Calculated properties

tetragonal Ta2Nb2CuAgAl10 (space group I4/mmm), under biaxial strain of +2% in the (001) plane / PET-MAD-S 1.6 (machine-learned potential) / total energy per atom referenced to zero strain 11.43 meV per atom / mean biaxial stress (tension positive) 5.641 GPa
tetragonal TlRbNiF4 (space group I4mm) / PET-OMat-S (machine-learned potential) / compression modulus 36 GPa